Calculated properties

Pd3Fe [I4/mmm]; MEAM (force field); shear modulus (VRH average) 45.23 GPa; Young's modulus (Voigt–Reuss–Hill average) 125.0 GPa; energy relative to the Pm-3m phase 22.47 meV atom⁻¹; Poisson's ratio (Voigt–Reuss–Hill average) 0.381; longitudinal wave velocity of the polycrystalline aggregate 4.643 km s⁻¹; transverse sound velocity v_t of the polycrystalline aggregate 2.034 km s⁻¹